Computed values

Q: What does PBEsol+DMFT give for VSiSb [P4/nmm]?
A: The largest local d moment surviving at long times in the paramagnet is 0.134 μB and the largest instantaneous d-electron local moment is 1.836 μB.

Q: What does DFT-PBEsol give for Ba3TaTi2O9 [P-3m1, trigonal]?
A: The ΔH_f is -3.19 eV/atom.

Q: What does DFT-PBEsol give for the (100) surface of MnFe5Ni6 [C2/m] (6.1 Å film)?
A: The surface energy γ is 2.55 J/m².

Q: What does DFT-PBEsol give for WAlO4 [Cmmm]?
A: The ΔH_f is -2.52 eV/atom.

Q: What does DFT-HSE06 give for the (110) surface of half-Heusler TiIrAs [F-43m, cubic] (10.4 Å thick film)?
A: The calculated band gap is 0.47 eV.

Task: estimate the DFT-PBEsol result for the (001) surface of WPd4 [I4/m, tetragonal] (9.6 Å thick film).
Answer: WF 5.02 eV

Task: estimate the optB88-vdW result for the point defect N_i (q = 0) in PtAg7 [Fm-3m, cubic] (Pt-rich environment, 32 atoms per supercell) (remark: doubtful: it includes the strain energy of another functional's geometry).
Answer: defect formation energy 3.03 eV

Q: What does DFT-PBEsol give for the (010) surface of Ta5Co [Cmmm, orthorhombic] (13.3 Å thick film)?
A: The mean density of states in a window of roughly ±0.2 eV centred on E_F is 1.048 states/eV per atom.